- diamond cubic elemental silicon, O$_{i}$–Se$_{Si}$ pair, charge 0, atom: Si with 1 O at 1.61 Å, 2 Si at 2.32 Å and 1 Se at 2.43 Å, 1.6 Å from the defect: r2SCAN ΔSCF (remark: such values missed their lab check; one k-point can split like atoms by about 0.3 eV; the frozen core may make Si's shifts 10 to 20% too large) Si 2p binding energy shift with respect to the pristine bulk 1.10 eV, Si 2p initial-state CLS vs. defect-free bulk 1.14 eV, final-state contribution to the Si 2p core-level shift relative to the perfect crystal -0.04 eV
- Si$_2$N$_2$O (disilicon dinitride oxide) (Cmc2$_1$, #36), H$_{i}$–B$_{Si}$ pair, charge +1, spin 1/2, about C1 symmetry, nucleus: N with 1 B at 1.64 Å and 2 Si at 1.80 to 1.82 Å, with the most spin: DD-PBE0 on HSE06 geometries ¹⁴N isotropic hyperfine coupling constant 32.2 MHz, dipolar hyperfine coupling T of ¹⁴N (A∥ = A$_{iso}$ + 2T) 39.0 MHz, ¹⁴N quadrupole coupling constant e²qQ/h 4.04 MHz, spin-up minus spin-down electron count in the atom's Voronoi cell 0.816 electrons
- NH$_4$⁺(aq), singlet: ωB97M-V/SMD//B3LYP-D4 with no outer waters HOMO energy level (E$_{HOMO}$) -17.940 eV, lowest virtual orbital energy ε$_L$ (possibly a diffuse state) 1.040 eV, solvation energy ΔE$_{solv}$ in implicit solvent -344.5 kJ mol⁻¹, dipole moment relative to the centre of mass 0.00 D
- decomposition of surface-bound NBN to surface-bound BN and nitrogen adatom on Ru(10$\bar{1}$5): rev-vdW-DF2 (remark: the barrier may be too low, as DFT didn't follow the whole path) d(N–B) at the transition state for the bond being cleaved 2.32 Å, imaginary frequency of the transition state (magnitude, rigid slab) 187 cm^-1, net adsorbate charge at the transition state from Bader analysis -1.35 e, ΔE$_{ZPE}$‡ for the forward reaction -0.04 eV
- the reaction AlBrCl3* → AlBrCl2* + Cl* on Al/Sc-terminated Al3Sc(111): harmonic transition-state theory on r2SCAN+rVV10//rev-vdW-DF2 (remark: the same calculation in rev-vdW-DF2 missed its lab check on barriers) log10(k$_1$/s⁻¹), forward step, T = 200 °C 9.0, log10(k$_1$/s⁻¹), forward step, T = 300 °C 9.6, log10(k$_1$/s⁻¹), forward step, T = 400 °C 10.0, log10 of the reverse reaction rate per site in s⁻¹ at unit coverages and 300 °C 2.7
- monoclinic zirconium(IV) oxide, point defect Cl$_{O}$, at the 4e position, surrounded by 3 zirconium and 1 oxygen atoms averaging 2.21 Å away: DFT-r2SCAN chlorine Bader net charge at a total defect charge of +1 -0.69 e
- amorphous SiO$_2$ surface with an OH density of 4.1 nm⁻², reaction [C5H13O2Si]* + Mo(cht)(CO)3 → [C5H13O2Si]Mo(cht)(CO)2* + CO (Mo(cht)(CO)3 = tricarbonyl(cycloheptatriene)molybdenum) at a full inhibitor layer of trimethoxy(propyl)silane (bound by Si(nPr)(OMe)3 + H* → SiC5H13O2* + CH4O; 2.8 per nm²), cell footprint 1.45 nm²: optB88-vdW//r2SCAN+rVV10 (remark: not checked against measurements; an unconfirmed saddle; one patch of a glass that a learned potential made; the slab has a lower form) ΔE‡ relative to the separated reactants 1.07 eV, energy barrier with respect to the adsorbed state 1.86 eV
- a free-standing (110) film of 6 cation layers cut from non-polar orthorhombic (Pbcn) HfO2, indexed on a 4.9 × 5.7 × 5.2 Å cell, bare: r2SCAN+rVV10 (remark: not checked against measurements) average bond length in cation layer 1 from the surface (averaged over both surfaces) 2.054 Å, average bond length in cation layer 2 from the surface (averaged over both surfaces) 2.079 Å, average bond length in cation layer 3 from the surface (averaged over both surfaces) 2.080 Å
- electron-impact production of Cl⁺ from gaseous CoCl with neutral Co and 2 free electrons in the final state: PBE0-D3(BJ)//ωB97X-D3(BJ) (remark: not checked against measurements; the double hybrid and the other functionals disagree) thermochemical threshold at 0 K 16.85 eV
- gaseous NbF4Cl⁺, doublet, cation of: chlorotetrafluoroniobium: ωB97X-D3(BJ) Nb partial atomic charge (Hirshfeld) 1.28 e, lowest Hirshfeld (stockholder) charge at any one fluorine centre -0.15 e, most positive Hirshfeld charge on a single F atom -0.12 e, Cl partial atomic charge (Hirshfeld) 0.28 e, Hirshfeld spin density on Nb 0.01, lowest Hirshfeld spin population (N$_α$ − N$_β$) on one F atom 0.00
- amorphous Si$_3$N$_4$ with surface densities of 4.3 NH$_2$ and 4.3 NH per nm², reaction Mo(PhEt)2 → Mo(PhEt)* + PhEt (Mo(PhEt)2 = bis(ethylbenzene)molybdenum) at a full inhibitor layer of acetylacetone (enol) (bound by Hacac + NH2* → C5H7O2* + NH3; 3.4 per nm²), less one molecule per cell,, 10 Pa gas pressure, 1.16 nm² cell: transition-state theory on rev-vdW-DF2//r2SCAN+rVV10 (remark: not checked against measurements; crowded by its periodic images; from a constrained structure, not a true saddle; its edge-sharing tetrahedra may be unusually reactive; one patch of a glass that a learned potential made; the slab has a lower form; the true top may be higher; with estimated vibrations) decadic logarithm of the rate coefficient in s⁻¹ for reaction out of the adsorbed state at 250 °C -23.0
- gas-phase reaction HfCp(NH2)3 → HfCp(NH2)2 + NH2: a collision-limit estimate on CCSD(T)//PBE0-D3(BJ) (remark: not checked against measurements) upper bound on log10(k∞/s⁻¹) at 200 °C -28.1, upper bound on log10(k∞/s⁻¹) at 300 °C -20.0, upper bound on log10(k∞/s⁻¹) at 400 °C -14.3
- H-covered GaN(0001) surface, reaction GaCH3(g) + H* → GaH(CH3)* (insertion in a surface bond) at a surface Ga atom, θ_H = 0.75 ML, cell area 1.05 nm²: transition-state theory on rev-vdW-DF2//r2SCAN+rVV10 (remark: not checked against measurements) log10 of the rate in s⁻¹ per unoccupied site for gas-phase reactant at 1 Torr crossing the barrier at 900 °C 4.3, log10 of the rate in s⁻¹ per unoccupied site for gas-phase reactant at 1 Torr crossing the barrier at 1100 °C 4.0, common logarithm of the rate constant in s⁻¹ for the adsorbed reactant to cross the barrier at 700 °C 5.8, common logarithm of the rate constant in s⁻¹ for the adsorbed reactant to cross the barrier at 900 °C 7.0, common logarithm of the rate constant in s⁻¹ for the adsorbed reactant to cross the barrier at 1100 °C 7.9
- Zr at the coincidence interface of Ru(0001) with β-Si$_3$N$_4$(0001), most favourable interstitial site, a single solute atom per 1.58 nm², 25:3 in-plane cell ratio, misoriented by 30°, Si$_3$N$_4$ strained 2.6%/2.6%: DFT-r2SCAN (remark: not checked against measurements; an idealized interface, with no sites tried inside the Si3N4) solute binding energy relative to a substitutional site in bulk Ru, negative if bound -2.42 eV
- gaseous BrCN⁻, doublet, anion of: cyanogen bromide: ωB97X-D3(BJ) zero-point vibrational energy 0.161 eV
- InGaZnO4 (R3m) with Ca on 11.1% of the Zn sites (1.4×10²¹ cm⁻³), crystal with Ga and Zn in separate layers, periodic array of neutral dopants, at the undoped r2SCAN lattice, no spin-orbit coupling: LAK on r2SCAN geometries (remark: not checked against measurements) dopant-induced VB edge shift (host-core reference) -0.082 eV, VBM spectral weight 89 %, calcium character of the valence band edge 0.7 %, conduction-band shift ΔE$_c$ relative to the undoped crystal, aligned at the host cores 0.072 eV, fraction of spectral weight preserved at the conduction band edge 97 %, calcium character of the conduction band edge 0.4 %
- amorphous 2:2:1 indium-gallium-zinc oxide, O atom (bonded to 4 In at 2.10 to 2.65 Å), quenched sample no. 7, free of defects: r2SCAN with semicore states (remark: such values missed their lab check; a learned potential made the glass) nuclear quadrupole coupling constant C_Q of ¹⁷O 3.34 MHz
- GeSi$_3$ (P$\bar{4}$m2, #115), point defect Sc$_{Ge}$, alloy with an ordered atomic arrangement: DD-RSH-CAM nearest-neighbour Sc–Si distance, charge state +1 2.54 Å, off-center displacement of Sc (charge state +1) 1.66 Å, nearest-neighbour Sc–Si distance, charge state 0 2.60 Å, off-center displacement of Sc (charge state 0) 0.35 Å, nearest-neighbour Sc–Si distance, charge state -1 2.58 Å, off-center displacement of Sc (charge state -1) 0.08 Å
- the gas-phase reaction N2 → 2 N: a collision-limit estimate on ωB97M-V//PBE0-D3(BJ) with Lindemann falloff (remark: not checked against measurements; unsure, as CCSD(T) disagrees) log10 of the upper-bound rate coefficient in s⁻¹ (300 °C, 100 Pa N$_2$ buffer gas) -79.8
- ZnInGaO$_4$ (IGZO) (R3m, #160), point defect Cr$_{Ga}$: DD-RSH-CAM (remark: less sure for a partly filled d or f shell; the host's gap may be too wide; this method missed its lab check) ε(1+/0) − E$_v$ 1.90 eV, E$_c$ − ε(1+/0) 2.56 eV
- an isolated pair of neutral I and Pt atoms, lowest electronic state found: scalar-relativistic r2SCAN HOMO level at 0.4 Å separation -3.85 eV, HOMO level at 0.45 Å separation -2.82 eV, HOMO level at 0.5 Å separation -2.59 eV, HOMO level at 0.6 Å separation -3.26 eV, HOMO level at 0.7 Å separation -3.09 eV, HOMO level at 0.8 Å separation -1.25 eV
- beta-carborundum, point defect Sc$_{Si}$: DD-RSH-CAM (remark: this method missed its lab check on levels) zero-phonon energy for electron capture at a centre of charge 0 1.72 eV, relaxation energy for electron capture in charge state 0 0.50 eV, avg. phonon energy (e⁻ capture at q = 0) 77 meV, lower limit on the Huang–Rhys factor for electron capture by a center of charge 0 6.5, classical barrier for electron capture by multiphonon emission at a center of charge 0 0.74 eV, luminescence band maximum for radiative capture of an electron by the defect with charge 0 1.22 eV
- amorphous 2:1:2 indium-gallium-zinc oxide, In atom (bonded to 6 O; 3.49 Å from the defect) at an O vacancy (charge +2; the missing O was bonded to 1 Ga and 3 Zn; nearest metals Ga at 2.1 Å, Zn at 2.2 Å, Zn at 2.3 Å, Zn at 2.7 Å and Zn at 3.2 Å): DFT-r2SCAN (remark: not checked against measurements; a learned potential made the glass; includes a lasting rearrangement of the glass; without the cell's charged background, about 0.2 eV higher per unit of positive charge; with the core hole its sign may differ) In 1s BE shift (initial state only) vs. mean In BE of the defect-free film 0.15 eV, initial-state In 1s core-level binding energy shift relative to the same atom in the defect-free structure 0.04 eV
- dissociation of an isolated ZrCl(NH$_2$) molecule into Zr(NH$_2$) and Cl⁻ upon capture of a free electron: B2GP-PLYP-D3(BJ)//ωB97X-D3(BJ) (remark: not checked against measurements; a ground state's spin is unsure; spin-contaminated) thermochemical threshold at 0 K 1.72 eV
- a free-standing (100) film of 8 cation layers cut from anatase (I41/amd) TiO2, at -2% biaxial strain, bare: r2SCAN+rVV10 (remark: not checked against measurements; the k-mesh can miss a band edge) electron affinity measured from the bulk E$_C$ to the mean of the two surface vacuum levels 4.87 eV
- the aqueous cleavage of the Si-O bond of Si(OH)2F-OSiH3 (a cluster model of SiO2) by acid hydrolysis with H3O⁺, 3 further explicit waters, etchant at 1 mol/L, associative path: PBE0-D3(BJ)/SMD//B3LYP-D4 (remark: this method missed its lab check; probably too high, as the hydronium must stay beside the bond) ΔG$_{RC}$ relative to isolated reactants (T = 25 °C) 25.5 kJ mol⁻¹, Gibbs free energy of the first intermediate (adduct) relative to the separated reactants at 25 °C 60.1 kJ mol⁻¹, TS2 free energy vs. free reactants (2 H transfers, 25 °C) 81.9 kJ mol⁻¹, G(INT2, adduct) − G(separated reactants) at 25 °C 76.6 kJ mol⁻¹, Gibbs free energy of TS3 (Si-O bond cleavage) relative to the separated reactants at 25 °C 80.9 kJ mol⁻¹, G(product complex) − G(separated reactants) at 25 °C 48.8 kJ mol⁻¹
- clean TiN(100), tricarbonyl(trimethylenemethane)ruthenium adsorbed on a full inhibitor layer of thiophene (bound by thiophene → C4H3S* + ½ H2; 3.9 per nm²), cell footprint 1.78 nm²: r2SCAN+rVV10 minimum O(molecule)–Ti(surface) distance 2.41 Å, Δz of the precursor's Ru from the undisturbed layer's top heavy atom, positive above it 0.7 Å, net molecular charge in the adsorbed state (Bader partitioning) -0.06 e
- one Pd atom on free-standing pristine monolayer 1T-ZrS2: HSE06+rVV10 on r2SCAN+rVV10 geometries (remark: the same calculation in r2SCAN+rVV10 missed its lab check; may not be converged) penetration transition-state energy vs. free atom -0.72 eV
- antipolar orthorhombic Pbca ZrO$_2$ with an uncompensated oxygen-vacancy concentration of 1.56% of O sites, variable-cell relaxation to zero stress, Zr$_{32}$O$_{63}$ supercell: DFT-PBEsol (remark: not checked against measurements) energy referenced to the polar Pca21 structure -12.7 meV per formula unit
- non-crystalline SiC hydrogenated to 42 at.% H (cell formula Si$_{40}$C$_{44}$H$_{60}$), reaction Si-Si + NH3 → Si-NH2 + H-Si of one molecule with one Si-Si bond, at one 2.39 Å bond picked for a low transition state, with the attacked Si bonded to 2 C and 2 Si, and the leaving Si to 1 H, 2 C and 1 Si at angles of 98°, 116° and 116° to the bond, in the product: r2SCAN+rVV10 (remark: the glass is a bond-switching model) distance between the attacked and leaving Si atoms 3.60 Å, Si(attacked)–N(molecule) distance 1.74 Å, distance d(N–H) between the molecule's N and the H being transferred 2.37 Å, Si(leaving)–H(transferred) distance 1.48 Å
- gas-phase reaction InEt → In + Et: a collision-limit estimate on ωB97M(2)//PBE0-D3(BJ) (remark: not checked against measurements; spin-orbit coupling is treated only roughly) upper bound on log10(k∞/s⁻¹) at 200 °C -4.8, upper bound on log10(k∞/s⁻¹) at 300 °C -1.2, upper bound on log10(k∞/s⁻¹) at 400 °C 1.4
- amorphous 10:1:1 indium-gallium-zinc oxide, O atom (bonded to 3 In; 3.18 Å from the defect) at interstitial H (charge -1; as a hydroxyl; nearest metals Zn at 2.5 Å, In at 2.6 Å, In at 2.6 Å, In at 3.0 Å and In at 3.3 Å): DFT-r2SCAN (remark: such values missed their lab check; a learned potential made the glass; it may ionize in a larger cell; metals trap two of the electrons, and in HSE06 such forms are almost never as stable as charge +1) nuclear quadrupole coupling constant C_Q of ¹⁷O 5.28 MHz, asymmetry parameter η of the electric field gradient tensor 0.14